Computed values

NiAl, (11-20) film, about 8 Å thick ({110} on the underlying cubic axes), with Sn for the outermost Al by PBEsol → density of states within about 0.2 eV of the Fermi energy 0.733 states/eV per atom
D022 VAl3 in I4/mmm by PBEsol (remark: doubtful) → density of states within about 0.2 eV of the Fermi energy 0.216 states/eV per atom
Ga2Li3 (0001) surface in R-3m, No. 166, 4.6 Å thick film by r2SCAN+D3(BJ) → density of states within about 0.2 eV of the Fermi energy 0.531 states/eV per atom
vanadium monoboride, (110) thin film, about 8 Å thick, with tantalum in place of the outermost vanadium by WC → density of states within about 0.2 eV of the Fermi energy 0.608 states/eV per atom
WNb2CN2 (010) surface in Amm2, No. 38, 8.8 Å thick film by r2SCAN → density of states within about 0.2 eV of the Fermi energy 0.432 states/eV per atom
Zr2Hf3C5 in Immm, No. 71 by PBEsol → density of states within about 0.2 eV of the Fermi energy 0.143 states/eV per atom
B1 lanthanum monosulfide (001) surface, 8.7 Å thick film by PBE → density of states within about 0.2 eV of the Fermi energy 0.387 states/eV per atom
NbTaVC3 (010) surface in Imm2, No. 44, 6.6 Å thick film by PBE → density of states within about 0.2 eV of the Fermi energy 0.503 states/eV per atom
bcc iron (110) surface in Im-3m, No. 229, 7.9 Å thick film by PBE → density of states within about 0.2 eV of the Fermi energy 1.224 states/eV per atom, spin polarisation of the electronic states near the Fermi level 20.02 %, maximum site-projected spin moment 2.483 μ_B
NaFeAs in P4/nmm, (100) surface, 3.9 Å film by PBE → density of states within about 0.2 eV of the Fermi energy 0.597 states/eV per atom, spin polarisation of the electronic states near the Fermi level 29.68 %, maximum site-projected spin moment 2.202 μ_B
V2Nb2CN3 (100) surface in Imm2, No. 44, 5.7 Å thick film by r2SCAN → density of states within about 0.2 eV of the Fermi energy 0.644 states/eV per atom
B2 CoFe (110) surface in Pm-3m, No. 221, 9.9 Å thick film by PBEsol → density of states within about 0.2 eV of the Fermi energy 0.665 states/eV per atom, spin polarisation of the electronic states near the Fermi level -56.76 %, maximum site-projected spin moment 2.820 μ_B